monoclinic ZrO2 (space group P21/c), Cl on O's site next to Mg on Zr's site, charge -2, spin 1/2, on the O site with 3 Zr at a mean 2.09 Å, about C1 symmetry, nucleus: O with 4 Zr at 2.12 to 2.29 Å, 2.12 Å from the atom with the most spin / HSE06 / ¹⁷O A_iso: 1.27 MHz / axial component of the ¹⁷O hyperfine tensor, (A∥ − A_iso)/2: -6.57 MHz / CQ(¹⁷O): -0.37 MHz / quadrupole asymmetry parameter: 0.73 / N↑ − N↓ in the atom's Voronoi cell: 0.073 electrons / Np↑ − Np↓ in the atom's PAW sphere: 0.015 electrons
the gas-phase ligand exchange SiF3CH3 + Al(CH3)3 → SiF2(CH3)2 + Al(CH3)2F / ωB97X-D3(BJ) / molar reaction entropy ΔrS at T = 298 K and p = 1 bar: 9.6 J/(mol K) / ΔZPE of reaction: 2.9 kJ mol⁻¹
PtAl2 (space group Fm-3m), free-standing 1.25 nm thick (110) film, 6 atomic layers / PBEsol + non-self-consistent spin-orbit coupling on rescaled r2SCAN geometries / g(EF), electronic density of states per atom at the Fermi level: 0.495 states/(eV atom)
HBr-modified Si(100) (5.1 HBr nm⁻² added to the bare p(2×2) buckled-dimer surface), recoil ejection of SiH2 from the surface, kick along the outward normal to the group SiH2 as a whole, which has 2 Si-Si bonds to the surface and whose Si lies 2.05 Å below the highest atom, 1.18 nm² cell at 0 K, one trajectory after a recoil of 6.18 eV / r2SCAN molecular dynamics / sum of the sphere-projected local magnetic moments on the SiH2 at 139.02 fs: 0.00 Bohr magnetons
amorphous mixed oxide of indium, gallium and zinc in the atomic proportions 2:3:1, O atom (bonded to 3 Ga at 1.88 to 1.96 Å), defect-free, quenched sample 6 / HSE06 on r2SCAN geometries (remark: such values missed their lab check; a learned potential made the glass) / ¹⁷O quadrupole coupling constant (C_Q): 6.27 MHz
first Si-Ge hydrolysis transition state (SiGe cluster model Si(GeH3)(OH)2-GeH3, aqueous), 4 further explicit waters, in pure water, associative path; at this point: Si-O forms / ωB97M-V/SMD//B3LYP-D4 / bond order (Wiberg) of the Si–Ge linkage to the departing fragment: 0.84 / intrinsic atomic orbital partial charge on the central silicon atom: 1.19 e / partial charge on the leaving germanium from intrinsic atomic orbital analysis: 0.06 e / Wiberg bond index of the forming Si–O bond: 0.20
the reaction Mo(CH2CHCH2)Cp(CO)2* + O* → Mo(CH2CCH2)Cp(CO)2* + OH* on Mo(111) / harmonic transition-state theory on rev-vdW-DF2 (remark: this method missed its lab check on barriers) / log10 k_fwd (s⁻¹ per site, unit coverages) at 200 °C: -0.2 / log10 k_fwd (s⁻¹ per site, unit coverages) at 300 °C: 2.3 / log10 k_fwd (s⁻¹ per site, unit coverages) at 400 °C: 4.1 / common logarithm of the rate constant of the back reaction in s⁻¹ per site, at 300 °C and unit coverages: 3.0
the aqueous cleavage of the Si-Si bond of SiH(SiH3)2-SiH3 (a cluster model of silicon) by OH⁻, 2 further explicit waters, etchant at 1 mol/L, associative path / r2SCAN-D4/SMD//B3LYP-D4 (remark: this method missed its lab check; the change with temperature is unreliable) / log10 of the reaction rate per bond in 1/s from the Eyring equation at 80 °C with 1 M etchant: 4.0
hydroxylated (101) face of α-cristobalite SiO2 with 4.9 OH nm⁻² present as single silanols, band of the Si-O stretch of OH bonded to Hf and Si (mixed with the bend of OH bonded to Si; motion of the slab's own bonds; 2 modes per cell) at the reacting site after the step O-HfCl3* + H2 → O-HfHCl2* + HCl (earlier: HfCl4 binds at O-H and loses Cl as HCl), 1.6 nm² cell / r2SCAN+rVV10 (remark: such values missed their lab check in r2SCAN+rVV10; the product may have lower forms; less sure, as it couples to atoms that were held) / harmonic wavenumber of the lowest mode in the band: 849 cm⁻¹ / harmonic wave number of the uppermost mode in the band: 868 cm⁻¹ / ω_harm for an E-field along the surface normal: 864 cm⁻¹ / harmonic IR band position for light polarized parallel to the surface: 850 cm⁻¹
anatase TiO2 (I41/amd) doped with Cl on 3.12% of the O sites (1.8×10²¹ cm⁻³), periodic array of neutral dopants, at the undoped r2SCAN lattice, site symmetry m, no spin-orbit coupling / LAK on r2SCAN geometries (remark: the same calculation in HSE06 missed its lab check; the Fermi level is uncertain) / Fermi energy referenced to the VBM: 3.349 eV
atomic C adsorbed on Si-terminated TaSi2(10-12) precovered with 5.9 O per nm², 1.53 nm² cell / rev-vdW-DF2 (remark: this method missed its lab check on clean surfaces; the surface itself rearranges) / formation energy ΔEf with respect to gaseous CH4 and H2: 1.48 eV / coverage-induced change in adsorption energy from the clean surface (positive if weaker): -0.39 eV
polar orthorhombic (Pca21) HfO2 with Gd on 6.25% of the cation sites and compensating vacancies on 1.56% of the O sites, (111) film at 0% biaxial strain, one quasi-random Hf30Gd2O63 cell, uniform polarization reversal with the polar and spacer layers swapping roles / LDA (remark: the same calculation in r2SCAN+rVV10 missed its lab check; real films switch at far lower fields) / intrinsic coercive field from the maximum slope of the switching path, forward: 13.8 MV/cm / intrinsic coercive field from max. dE/dP along the path, backward switching: 9.8 MV/cm
Ni(iPr-amd)2 adsorbed on Al/Ni-terminated NiAl(110) precovered with 0.6 iPr-amd per nm², 1.64 nm² cell, iPr-amd: N,N'-diisopropylacetamidinate / RPBE//rev-vdW-DF2 (remark: the same calculation in rev-vdW-DF2 missed its lab check on clean surfaces; the layer rearranges into a higher form than its reference, and a lower one may exist) / adsorption energy E_ads (negative = bound): 2.02 eV / coverage-induced change in adsorption energy from the clean surface (positive if weaker): 1.03 eV
4H-SiC, nearest-neighbor F_C–Mg_Si pair, in its lowest form at each charge / r2SCAN (remark: not checked against measurements) / lowest principal value of the defect elastic dipole, q = -1, Fermi energy at the valence-band maximum (expansion positive): 0.7 eV / middle eigenvalue of the elastic dipole tensor, charge state -1, EF at the valence band maximum (positive for lattice expansion): 9.8 eV / largest elastic dipole eigenvalue at charge -1, Fermi energy at the valence-band maximum (positive if the lattice expands): 34.0 eV
H atom transfer from adsorbed CHNH2 to the Si-terminated Mo5Si3(110) surface, leaving CNH2* / harmonic transition-state theory on RPBE//rev-vdW-DF2 / 200 °C forward rate constant, log10(k/s⁻¹): 9.7 / 300 °C forward rate constant, log10(k/s⁻¹): 10.5 / 400 °C forward rate constant, log10(k/s⁻¹): 11.1 / common logarithm of the rate constant of the back reaction in s⁻¹ per site, at 300 °C and unit coverages: 4.0
corundum (Al2O3), Ca_Al center, charge 0, spin 1/2, about C1 symmetry, nucleus: Al with 6 O at 1.80 to 2.03 Å, 1.96 Å from the atom with the most spin / DD-PBE0 on HSE06 geometries / ²⁷Al quadrupolar coupling constant: 5.11 MHz / N↑ − N↓ in the atom's Voronoi cell: -0.008 electrons
reaction SiCl4* → SiCl3* + Cl* on Si-terminated PtSi(011) (axes b < a < c) precovered with 5.1 Cl per nm², 1.58 nm² cell / harmonic transition-state theory on RPBE//rev-vdW-DF2 (remark: the barrier may be too high, as the path starts above the reactants' lowest state; the layer rearranges into a higher form than its reference, and a lower one may exist) / base-10 logarithm of the reaction probability per incident gas molecule at 300 °C, if not blocked by the layer: -32.7
bare Ge(111), with adatoms and rest atoms (2×2), etch step COF2(g) → COF (on 1 Ge) + F (on 1 Ge) (COF2 breaking its C-F bond), 1.66 nm² cell / rev-vdW-DF2//r2SCAN+rVV10 (remark: not checked against measurements; other bonds change too) / Ea from an intermediate: 0.45 eV / ΔETS vs. isolated reactants: -0.02 eV / Ea (reverse): 1.31 eV / largest energy rise from any state to a later one on the reaction profile (overall barrier): 0.45 eV
hexagonal NbB2 (space group P6/mmm, no. 191), Fe diffusion via vacancies, on Nb's site, paired with a vacancy of Nb / r2SCAN / Bader charge on Fe in the most stable configuration: 0.92 e / μ(Fe) in the lowest-energy state: 3.00 Bohr magnetons / relaxation volume in the lowest-energy state: -7.1 Å³ / shortest Fe-B distance in the lowest-energy state: 2.41 Å / shortest Fe-Nb distance in the lowest-energy state: 3.09 Å
wurtzite GaN, nearest-neighbor B_Ga–Mg_Ga pair, charge 0, spin 1/2, about C1 symmetry / PBEsol on HSE06 geometries / total spin-up minus spin-down population of the B atoms: 0.00 electrons / total spin-up minus spin-down population of the Ga atoms: 0.00 electrons / total spin-up minus spin-down population of the Mg atoms: 0.00 electrons / total spin-up minus spin-down population of the N atoms: 1.00 electrons
ferroelectric TaLiO3, Co_Li center / HSE06 (remark: not converged with the cell's size; less sure for a partly filled d or f shell; an unsure finite-size correction; the carriers may be the host's own; a charge may not be stable; the host's gap is unsure; this method missed its lab check) / (6+/4+) CTL above the VBM: 0.36 eV / (6+/4+) CTL below the CBM: 5.06 eV
vacuum-separated ZrO2 (-111) slab containing 6 cation layers and constructed from the monoclinic structure (space group P21/c), bare, doped with 2 In for Zr and 1 O vacancy per 44 Å² cell, dopants in the outermost cation layer / r2SCAN on r2SCAN+rVV10 geometries (remark: not checked against measurements) / solution energy per In, taking up bixbyite In2O3 and giving off monoclinic ZrO2: 0.192 eV per In / doping-induced change in the vacuum level difference (dopant-side surface minus opposite surface): -0.49 eV
the reaction Ni(CH2CHCH2)2* → Ni(CH2CHCH2)(CH2CCH2)* + H* on Ni-terminated δ-Ni2Si(100) (axes b < a < c) / RPBE//rev-vdW-DF2 / intrinsic activation energy of the surface step, from the adsorbed reactant: 1.13 eV
oxygen vacancy near the interface of (0001)-oriented GaN with Al2SiO5, 5.0 Å into the amorphous Al2SiO5 from interface 1, the Ga face, (0001), of GaN against Al2SiO5, at a site bonded to 2 Al + 1 Si / HSE06 (remark: one site in one model; not converged with the cell's size; a lower structure may be missing; this method missed its lab check) / effective correlation energy U (negative for negative-U behavior), charge state +1: -1.38 eV